orthorhombic CV2, +1% uniaxial strain along [100] | r2SCAN | maximum distance from V to its first-shell neighbors: 2.038 Å | mean transverse strain ε_trans: -0.270 %